Within ωB97M-V//ωB97X-D3(BJ), gaseous CoCp(chd)⁻ (doublet, anion of: (1,3-cyclohexadiene)(cyclopentadienyl)cobalt) (remark: spin-contaminated) is found to have an electronic energy of the quartet relative to the doublet of 0.23 eV.

Within ωB97M-V//ωB97X-D3(BJ), gaseous Cr(CO)4(SMe2)⁺ (doublet, cation of: tetracarbonyl(dimethyl sulfide)chromium) (remark: a ground state's spin is unsure) is found to have an electronic energy of the quartet relative to the doublet of -0.05 eV.